Formula & Symmetry & Theory & Energy of formation [eV/atom] \\
\hline
Pt3W & P6_3/mmc & GGA-PBEsol & -0.25 \\
Al5NiPtBa & Imm2 & r2SCAN meta-GGA & -0.67 \\